First-principles data

crystal & symmetry & case & functional & remark & result \\
\hline
tin disulfide & #164 & 1T, tensile strain along [2$\bar{1}$$\bar{1}$0] with all other stresses allowed to relax & r2SCAN+rVV10 & past the first instability in r2SCAN+rVV10 & volume change at 17.5% tensile strain 5.2 %; volume change at 20% tensile strain 5.8 %; volume change at 22.5% tensile strain 6.4 %; volume change at 25% tensile strain 6.7 %; volume change at 27.5% tensile strain 7.2 %; volume change at 30% tensile strain 7.7 % \\
indium(III) oxide & #206 & C-type structure, [100] shear on the (011) plane, all other stress components zero & DFT (r2SCAN) & - & ΔV/V$_0$ at shear strain γ = 21% 1.0 %; ΔV/V$_0$ at shear strain γ = 22.8% 1.3 %; ΔV/V$_0$ at shear strain γ = 24.5% 1.9 %; ΔV/V$_0$ at shear strain γ = 28% 3.8 % \\
TiN & Fm-3m & ordered alloy with Mo on 1 of 8 Ti sites, neutral Ti7MoN8 cell of symmetry Fm-3m, in tension along [100], other stresses relaxed & DFT (r2SCAN) & - & volume change at 15% tensile strain 10.1 %; volume change at 17.5% tensile strain 11.7 % \\
aluminum nitride & #186 & ordered alloy with tellurium at a site fraction x = 1/8 on the nitrogen sublattice, wurtzite phase, neutral Al$_8$N$_7$Te cell with P3m1 symmetry, under uniaxial tensile stress in the [0001] direction & DFT (r2SCAN) & - & volume change at 1% tensile strain 0.6 %; volume change at 2.5% tensile strain 1.7 %; volume change at 5% tensile strain 3.4 %; volume change at 6.2% tensile strain 4.3 %; volume change at 7.5% tensile strain 5.2 %; volume change at 8.8% tensile strain 6.2 % \\
hafnium & #194 & (10$\bar{1}$0)[$\bar{1}$2$\bar{1}$0] shear loading, all other σ$_{ij}$ = 0 & DFT (r2SCAN) & - & ΔV/V$_0$ at shear strain γ = 12.2% 0.1 %; ΔV/V$_0$ at shear strain γ = 14% 0.1 % \\
cobalt aluminide & #221 & sheared along [001] on the (110) plane with hydrostatic pressure held at 8 GPa, remaining stresses relaxed, stress and strain referenced to the hydrostatically compressed crystal & DFT (r2SCAN) & run without spin, though a magnetic state lies lower at the highest stress & ΔV/V$_0$ at shear strain γ = 1.4% 0.0 %; ΔV/V$_0$ at shear strain γ = 3.5% 0.1 %; ΔV/V$_0$ at shear strain γ = 7% 0.4 %; ΔV/V$_0$ at shear strain γ = 10.5% 0.8 %; ΔV/V$_0$ at shear strain γ = 14% 1.4 %; ΔV/V$_0$ at shear strain γ = 17.5% 2.0 % \\
quicklime & #225 & (111)[11$\bar{2}$] shear loading, all other σ$_{ij}$ = 0 & DFT (r2SCAN) & past the first instability in r2SCAN & ΔV/V$_0$ at shear strain γ = 21% 4.5 %; ΔV/V$_0$ at shear strain γ = 24.5% 6.1 %; ΔV/V$_0$ at shear strain γ = 28% 7.9 %; ΔV/V$_0$ at shear strain γ = 31.5% 10.1 %; ΔV/V$_0$ at shear strain γ = 35% 12.3 %; ΔV/V$_0$ at shear strain γ = 38.5% 14.8 % \\
beryllium & #194 & stretched along [0001], otherwise unconstrained & DFT (r2SCAN) & - & volume change at 1% tensile strain 1.0 %; volume change at 2.5% tensile strain 2.6 %; volume change at 5% tensile strain 5.0 %; volume change at 7.5% tensile strain 7.0 %; volume change at 10% tensile strain 8.9 %; volume change at 12.5% tensile strain 10.5 % \\